{"formula": "bixbyite diindium trioxide", "case": "O vacancy migration, charge state +2", "xc": "RPA+ on r2SCAN's orbitals", "remark": "not checked against measurements", "migration barrier (one hop, over the shortest distance, 2.81 Å) [eV]": 0.88}
{"formula": "bixbyite scandium sesquioxide", "case": "diffusion of interstitial Mn, charge state +2, unpaired electrons: 5", "xc": "HSE06", "migration barrier (in all three dimensions) [eV]": 1.12}
{"formula": "rock-salt sodium hydride", "case": "H vacancy migration, charge state +1", "xc": "r2SCAN", "migration barrier (one hop, over the shortest distance, 3.39 Å) [eV]": 0.49}
{"formula": "zinc-blende gallium monoarsenide", "case": "diffusion of interstitial vanadium, charge state +2, unpaired electrons: 3", "xc": "RPA+ on HSE06's orbitals", "migration barrier (in all three dimensions) [eV]": 1.47}
{"formula": "GeO2", "case": "P migration by the interstitial mechanism, rutile, charge +3", "xc": "r2SCAN", "remark": "this method missed its lab check", "migration barrier (in all three dimensions) [eV]": 3.00}
{"formula": "CdTe", "case": "Zr migration by the interstitial mechanism, zinc-blende, charge +4", "xc": "RPA+ on HSE06's orbitals", "remark": "this method missed its lab check", "migration barrier (in all three dimensions) [eV]": 1.62}
{"formula": "bixbyite yttrium sesquioxide", "case": "diffusion of interstitial Zn, charge state 0", "xc": "HSE06", "remark": "In r2SCAN a form with the displaced host atom further from the guest, or the host further rearranged, lies up to 0.4 eV below the lowest compact form; this method missed its lab check", "migration barrier (in all three dimensions) [eV]": 0.30}
{"formula": "cotunnite (PbCl2)", "sg": "Pnma", "case": "Cl migration by the vacancy mechanism, charge: -1, path: the easiest", "xc": "HSE06 on a learned potential's paths", "migration barrier [eV]": 0.23}